Simulation summary

1. the reaction CHCC(O)CHCHCC* → CCCHCHCO* + CHC* on Rh(100): harmonic transition-state theory on rev-vdW-DF2 (remark: this method missed its lab check on barriers) log10(kf/s⁻¹) at 200 °C 5.7, log10(kf/s⁻¹) at 300 °C 7.1, log10(kf/s⁻¹) at 400 °C 8.0, log₁₀(k_−1/s⁻¹), reverse step, per site with θ = 1 for each reacting adsorbate, T = 300 °C 0.9
2. SiH3Cl* ⟶ SiH2Cl* + H* on a 6.3 nm⁻² Cl-precovered, Si-terminated PtSi(011) surface (b < a < c), supercell area of 1.58 nm²: harmonic transition-state theory on RPBE//rev-vdW-DF2 (remark: the reactant is unbound in this method, so this means little) log10(kf/s⁻¹) at 200 °C -2.6, log10(kf/s⁻¹) at 300 °C -0.2, log10(kf/s⁻¹) at 400 °C 1.5